{"formula": "CaNi6B4", "sg": "P-3m1", "xc": "r2SCAN", "intensity reflection coefficient at 450 nm [%]": 40, "intensity reflection coefficient at 550 nm [%]": 48, "intensity reflection coefficient at 633 nm [%]": 48, "intensity reflection coefficient at 650 nm [%]": 48}